| compound | space group | case | functional | density of states within about 0.4 eV of the Fermi energy [states/eV per atom] |
|---|---|---|---|---|
| CuSb₃Sn₂ | Cc, No. 9 | at 2 GPa | N12 | 0.148 |